First-principles data

fluorinated bixbyite Y2O3(111) slab with 3.1 bridge-site F atoms per nm² of surface, surface Y atom (bonded to 5 O, and to O of the adsorbate; 1.4 Å below the adsorbate-free surface's top heavy atom) beside reacted acetylacetone (enol) (split into C5H7O2 (on Y) and H (on O)), adsorbed at an areal density of 0.52/nm² | HSE06 ΔSCF on r2SCAN+rVV10 geometries (remark: its lab check passed, but had no case like this; other products may be lower; less sure for a transition metal in a compound) | yttrium 3d5/2 core-electron binding energy shift (ΔCEBE) from the same level in the substrate: 0.47 eV